First-principles data

Within DFT (r2SCAN), CaCu5-type LaCo5 [P6/mmm, No. 191] is found to have a Co–Co nearest-neighbor distance of 2.43 Å and a NN La–Co separation of 2.97 Å.
Within r2SCAN+rVV10, PtS2Cl2 [C2/m] is found to have a S–S nearest-neighbor distance of 2.09 Å and a NN Pt–Cl separation of 2.33 Å.
Within DFT (r2SCAN), TiNiBe4 [F-43m] is found to have a Be–Be nearest-neighbor distance of 2.16 Å, a NN Ni–Be separation of 2.54 Å and a NN Ti–Be separation of 2.54 Å.
Within DFT (r2SCAN), orthorhombic SrGeOSe2 [P2_12_12_1, No. 19] is found to have a NN Ge–O separation of 1.80 Å, a NN Ge–Se separation of 2.30 Å and a NN Sr–O separation of 2.49 Å.
Within r2SCAN+rVV10, hexagonal GdBr2F [P6_3/mmc, No. 194] is found to have a NN Gd–F separation of 2.32 Å and a NN Gd–Br separation of 3.02 Å.
Within r2SCAN+rVV10, C8H8BiCl3N4 [P-1] is found to have a NN C–H separation of 1.08 Å, a NN C–N separation of 1.33 Å, a NN Bi–N separation of 2.52 Å, a NN Bi–Cl separation of 2.60 Å and a NN H–Cl separation of 2.75 Å.
orthorhombic lanthanum rhodium germanide LaRhGe2 [Cmcm, No. 63] was studied in DFT (r2SCAN), where its NN Rh–Ge separation equals 2.41 Å and its NN La–Ge separation equals 3.27 Å.
Within r2SCAN+rVV10, rhombohedral Sb4Te2S [R-3m, No. 166] is found to have a Sb–Sb nearest-neighbor distance of 2.89 Å, a NN Sb–S separation of 2.92 Å and a NN Sb–Te separation of 2.98 Å.
Within DFT (r2SCAN), B-type scandium(III) oxide [C2/m, No. 12] is found to have a NN Sc–O separation of 2.04 Å.